{"compound": "Ba2 Ge1 Sb1 Zn1", "space_group": "No. 57", "method": "r2SCAN+rVV10", "net magnetic moment μ [μB/atom]": 0.00}
{"compound": "Al5 Lu3 Rh1", "space_group": "No. 189", "method": "r2SCAN", "net magnetic moment μ [μB/atom]": 0.00}
{"compound": "cristobalite-type BAsO4", "space_group": "I-4", "method": "r2SCAN+rVV10", "net magnetic moment μ [μB/atom]": 0.00}
{"compound": "Li1 Mn1 Na1 S2", "space_group": "No. 156", "method": "r2SCAN+rVV10", "net magnetic moment μ [μB/atom]": 0.00}
{"compound": "Mn1 Ni2 O6 Rh1", "space_group": "No. 146", "method": "r2SCAN", "net magnetic moment μ [μB/atom]": 0.00}
{"compound": "Ba2 Co1 O6 Ru1", "space_group": "No. 160", "method": "r2SCAN", "remark": "the magnetic order is undecided", "net magnetic moment μ [μB/atom]": 0.20}
{"compound": "double perovskite Ba2CaTeO6", "method": "r2SCANh", "net magnetic moment μ [μB/atom]": 0.00}
{"compound": "Eu1 Fe1 H8 Mg2", "space_group": "No. 164", "method": "r2SCAN", "remark": "the magnetic order is undecided", "net magnetic moment μ [μB/atom]": 0.58}
{"compound": "GdCr4O12", "space_group": "R3", "method": "r2SCAN+U", "net magnetic moment μ [μB/atom]": 0.00}
{"compound": "Co2Se3S", "space_group": "R-3", "method": "r2SCAN", "net magnetic moment μ [μB/atom]": 0.33}
{"compound": "Mn3 O6 V1", "space_group": "No. 164", "method": "r2SCAN+U", "remark": "the magnetic order is undecided", "net magnetic moment μ [μB/atom]": 0.42}
{"compound": "Cr1 F4 O1 W1", "space_group": "No. 2", "method": "r2SCAN+U", "net magnetic moment μ [μB/atom]": 0.00}
{"compound": "Al1 O4 P1", "space_group": "No. 82", "method": "r2SCAN0", "net magnetic moment μ [μB/atom]": 0.00}
{"compound": "Ca1 O7 W2", "space_group": "No. 149", "method": "HSE06", "net magnetic moment μ [μB/atom]": 0.00}
{"compound": "CsSbF6", "space_group": "P6322", "method": "r2SCAN", "net magnetic moment μ [μB/atom]": 0.00}
{"compound": "Fe1 K2 O4", "space_group": "No. 164", "method": "r2SCAN+U", "net magnetic moment μ [μB/atom]": 0.00}
{"compound": "alpha-K2Hg3Sn2S8", "method": "r2SCAN+rVV10", "net magnetic moment μ [μB/atom]": 0.00}
{"compound": "Cr1 Sc1 Te3", "space_group": "No. 70", "method": "r2SCAN", "net magnetic moment μ [μB/atom]": 0.60}
{"compound": "O3 Pb2", "space_group": "No. 54", "method": "r2SCAN", "net magnetic moment μ [μB/atom]": 0.00}
{"compound": "F3 Fe2 O5 V2", "space_group": "No. 38", "method": "r2SCAN+U", "net magnetic moment μ [μB/atom]": 0.00}
{"compound": "F3 K3 O2 Tc1", "space_group": "No. 123", "method": "r2SCAN", "net magnetic moment μ [μB/atom]": 0.00}
{"compound": "Bi2 Cu1 O4", "space_group": "No. 130", "method": "r2SCAN+rVV10", "net magnetic moment μ [μB/atom]": 0.00}
{"compound": "As1 Mg1 Na5 Si1", "space_group": "No. 164", "method": "PBE", "net magnetic moment μ [μB/atom]": 0.00}
{"compound": "argutite (GeO2)", "method": "HSE06", "net magnetic moment μ [μB/atom]": 0.00}